At the HSE06 hybrid DFT level, CrSb3(PO4)6 (#146) shows a largest sphere-integrated Cr moment magnitude of 2.45 Bohr magnetons.